amorphous InGaZnO4 of low density (5.24 g/cm³), 24 In atoms, defect-free, quenched sample 7
functional: LAK on r2SCAN geometries
remark: such values missed their lab check, which had only other elements; a learned potential made the glass
mean absolute ¹¹⁵In quadrupolar coupling constant C_Q over all sites: 204 MHz
average magnitude of C_Q(¹¹⁵In) for the 4 In atoms bonded to 4 O: 279 MHz
average magnitude of C_Q(¹¹⁵In) for the 14 In atoms bonded to 5 O: 192 MHz
average magnitude of C_Q(¹¹⁵In) for the 6 In atoms bonded to 6 O: 180 MHz

amorphous In-Ga-Zn-O (In:Ga:Zn = 1:3:2), 12 In atoms, defect-free, quenched sample 1
functional: HSE06 on r2SCAN geometries
remark: such values missed their lab check, which had only other elements; a learned potential made the glass
mean absolute ¹¹⁵In quadrupolar coupling constant C_Q over all sites: 265 MHz
average magnitude of C_Q(¹¹⁵In) for the 8 In atoms bonded to 5 O: 274 MHz
average magnitude of C_Q(¹¹⁵In) for the 3 In atoms bonded to 6 O: 230 MHz

amorphous In-Ga-Zn oxide (In:Ga:Zn = 10:1:1), 60 In atoms, defect-free, quenched sample 4
functional: r2SCAN with semicore states
remark: such values missed their lab check, which had only other elements; a learned potential made the glass
mean absolute ¹¹⁵In quadrupolar coupling constant C_Q over all sites: 218 MHz
average magnitude of C_Q(¹¹⁵In) for the 28 In atoms bonded to 5 O: 237 MHz
average magnitude of C_Q(¹¹⁵In) for the 29 In atoms bonded to 6 O: 200 MHz

amorphous In-Ga-Zn oxide (In:Ga:Zn = 1:1:4), 12 In atoms, defect-free, quenched sample 2
functional: LAK on r2SCAN geometries
remark: such values missed their lab check, which had only other elements; a learned potential made the glass
mean absolute ¹¹⁵In quadrupolar coupling constant C_Q over all sites: 187 MHz
average magnitude of C_Q(¹¹⁵In) for the 5 In atoms bonded to 5 O: 208 MHz
average magnitude of C_Q(¹¹⁵In) for the 7 In atoms bonded to 6 O: 171 MHz